DFT results

low-density a-InGaZnO₄ model with ρ = 5.53 g·cm⁻³, O atom (bonded to 1 In, 1 Ga and 2 Zn; 2.46 Å from the defect) at interstitial H (charge -1; as H on metal; nearest metals Zn at 1.7 Å, In at 1.9 Å, Zn at 2.9 Å, In at 2.9 Å and In at 3.4 Å) by r2SCAN (remark: such values missed their lab check; a learned potential made the glass; usually not the lowest form at this charge) -> ¹⁷O quadrupolar coupling constant C_Q 2.47 MHz, electric field gradient asymmetry parameter 0.25